Computed values

With DFT (r2SCAN), we obtain for tetragonal Cr₈N (P4₂/mnm, tetragonal) a distance between the nearest chromium and nitrogen atoms of 1.93 Å and a Cr–Cr nearest-neighbor distance of 2.46 Å. Calculations on BaLaAg2Sb2 (P-3m1) with r²SCAN+rVV10 yield a distance between the nearest silver and antimony atoms of 2.76 Å, a distance between the nearest lanthanum and silver atoms of 3.31 Å and a distance between the nearest barium and antimony atoms of 3.59 Å. With DFT (r2SCAN), we obtain for cubic Cu₇Ag (Fm3̄m, cubic) a distance between the nearest copper and silver atoms of 2.59 Å and a Cu–Cu nearest-neighbor distance of 2.59 Å. With DFT (r2SCAN), we obtain for Mg2IrPd (Fm-3m) a distance between the nearest magnesium and iridium atoms of 2.70 Å and a distance between the nearest magnesium and palladium atoms of 2.70 Å. Calculations on monoclinic Sr₂FeGeN (P2₁/m, monoclinic) with DFT (r2SCAN) yield a distance between the nearest iron and nitrogen atoms of 1.75 Å, a distance between the nearest iron and germanium atoms of 2.37 Å and a distance between the nearest strontium and nitrogen atoms of 2.57 Å. Calculations on monoclinic Pa₂SnS₆ (C2/c, monoclinic) with r²SCAN+rVV10 yield a distance between the nearest protactinium and sulfur atoms of 2.58 Å and a distance between the nearest tin and sulfur atoms of 2.82 Å. With DFT (r2SCAN), we obtain for orthorhombic TaCoPd (Cmcm, orthorhombic) a distance between the nearest tantalum and cobalt atoms of 2.54 Å and a distance between the nearest cobalt and palladium atoms of 2.69 Å. Calculations on monoclinic CsCa(CO₃)₂ (C2/c, monoclinic) with DFT (r2SCAN) yield a distance between the nearest carbon and oxygen atoms of 1.27 Å, a distance between the nearest calcium and oxygen atoms of 2.33 Å and a distance between the nearest cesium and oxygen atoms of 3.08 Å. With r²SCAN+rVV10, we obtain for C10H8N2O (P-1) a distance between the nearest carbon and hydrogen atoms of 1.08 Å, a distance between the nearest carbon and nitrogen atoms of 1.16 Å, a distance between the nearest carbon and oxygen atoms of 1.35 Å and a C–C nearest-neighbor distance of 1.36 Å. Calculations on La3Mg2Co2 (C2/m) with DFT (r2SCAN) yield a Co–Co nearest-neighbor distance of 2.23 Å, a distance between the nearest lanthanum and cobalt atoms of 2.86 Å and a distance between the nearest magnesium and cobalt atoms of 2.91 Å. With DFT (r2SCAN), we obtain for monoclinic CaAg₂Au₈ (C2/m, monoclinic) a distance between the nearest silver and gold atoms of 2.89 Å, an Au–Au nearest-neighbor distance of 2.89 Å and a distance between the nearest calcium and gold atoms of 2.97 Å. With DFT (r2SCAN), we obtain for monoclinic K₂BiHgO₄ (C2, monoclinic) a distance between the nearest bismuth and oxygen atoms of 2.11 Å, a distance between the nearest mercury and oxygen atoms of 2.14 Å and a distance between the nearest potassium and oxygen atoms of 2.71 Å. Calculations on Cu3(PO4)2 (R3) with r²SCAN+U yield a distance between the nearest phosphorus and oxygen atoms of 1.47 Å and a distance between the nearest copper and oxygen atoms of 1.91 Å. Calculations on C14H12ClNO2S (P-1) with r²SCAN+rVV10 yield a distance between the nearest hydrogen and oxygen atoms of 1.00 Å, a distance between the nearest hydrogen and nitrogen atoms of 1.02 Å, a distance between the nearest carbon and hydrogen atoms of 1.08 Å, a distance between the nearest carbon and oxygen atoms of 1.24 Å, a C–C nearest-neighbor distance of 1.38 Å and a distance between the nearest carbon and chlorine atoms of 1.75 Å. Calculations on MgFeSiO₄ olivine with r²SCAN+U yield a distance between the nearest silicon and oxygen atoms of 1.63 Å, a distance between the nearest magnesium and oxygen atoms of 2.05 Å and a distance between the nearest iron and oxygen atoms of 2.13 Å. Calculations on tetragonal Sc₂PdPt₉ (P4/mmm, tetragonal) with DFT (r2SCAN) yield a distance between the nearest scandium and platinum atoms of 2.79 Å, a distance between the nearest palladium and platinum atoms of 2.80 Å and a Pt–Pt nearest-neighbor distance of 2.80 Å. With DFT (r2SCAN), we obtain for orthorhombic scandium(III) sulfide (Pnma, orthorhombic) a distance between the nearest scandium and sulfur atoms of 2.49 Å. Calculations on monoclinic Li₃Mn₂USe₆ (C2/m, monoclinic) with DFT (r2SCAN) yield a distance between the nearest manganese and selenium atoms of 2.72 Å, a distance between the nearest lithium and selenium atoms of 2.75 Å and a distance between the nearest uranium and selenium atoms of 2.76 Å. Calculations on MgGa2TeSe6 (C2/c) with r²SCAN+rVV10 yield a distance between the nearest gallium and selenium atoms of 2.37 Å, a distance between the nearest magnesium and selenium atoms of 2.62 Å and a distance between the nearest tellurium and selenium atoms of 2.63 Å. Calculations on tetragonal LaNi₂Cu₂ (I4/mmm, tetragonal) with DFT (r2SCAN) yield a Ni–Ni nearest-neighbor distance of 2.34 Å, a distance between the nearest nickel and copper atoms of 2.43 Å and a distance between the nearest lanthanum and nickel atoms of 2.98 Å. Calculations on tetragonal RhPtAl (I4mm, tetragonal) with DFT (r2SCAN) yield a distance between the nearest rhodium and aluminum atoms of 2.52 Å and a distance between the nearest platinum and aluminum atoms of 2.59 Å. With DFT (r2SCAN), we obtain for monoclinic ScPd₄Cu (C2/m, monoclinic) a distance between the nearest palladium and copper atoms of 2.68 Å and a distance between the nearest scandium and palladium atoms of 2.72 Å. Calculations on orthorhombic Cu₂PS₃ (Imm2, orthorhombic) with DFT (r2SCAN) yield a distance between the nearest phosphorus and sulfur atoms of 2.10 Å and a distance between the nearest copper and sulfur atoms of 2.30 Å. Calculations on triclinic C₁₂H₁₄I₂N₂O₈ (P1̄, triclinic) with r²SCAN+rVV10 yield a distance between the nearest carbon and hydrogen atoms of 1.08 Å, a distance between the nearest carbon and nitrogen atoms of 1.35 Å and a distance between the nearest oxygen and iodine atoms of 1.78 Å.